Compound	Symmetry	Case	Functional	Remark	Ionization energy [eV]
CsLiPbSe2	-	(001) film, about 10 Å thick (on the ordered crystal's own axes), with Tl for the outermost Cs	r2SCAN	-	4.86
(001) beta-lithium aluminium hydride surface	-	d<sub>slab</sub> = 5.2 Å	r2SCAN	-	6.84
(11-20) trigonal As<sub>2</sub>Ca<sub>2</sub>Ra surface	P-3m1	d<sub>slab</sub> = 12.2 Å	PBEsol	-	3.65
BaCaSn	-	film with its surfaces parallel to the (001) planes, t ≈ 10 Å, outermost Ba atoms replaced with Sr	HSE06	-	2.82
(11-20) trigonal Cl<sub>2</sub>IK<sub>3</sub> surface	P-3m1	d<sub>slab</sub> = 11.4 Å	PBEsol	-	5.26
(001) tetragonal thulium vanadate surface	I4<sub>1</sub>/a	d<sub>slab</sub> = 5.5 Å	PBEsol	-	7.00
alpha-GaBr2	Pnna	(001) surface, 10.0 Å film	PBEsol	-	6.50
(100) monoclinic Cd<sub>5</sub>HgTe<sub>6</sub> surface	C2	d<sub>slab</sub> = 6.9 Å	r2SCAN	-	5.34
InCrO3	R-3	(10-11) surface, 8.6 Å film	mBEEF	-	5.65
(010) orthorhombic Br<sub>5</sub>Fr<sub>4</sub>Rb surface	Immm	d<sub>slab</sub> = 10.9 Å	PBEsol	-	5.62
tetragonal rubidium tetrachlorochromate(II)	I4/mmm	(100) slab, d<sub>slab</sub> = 9.9 Å	HSE06	-	3.61
monoclinic Hf<sub>2</sub>PtSe<sub>4</sub>Te<sub>2</sub>	Cm	two-dimensional (2D) nanosheet, 1 monolayer	HSE06+D3	doubtful	5.14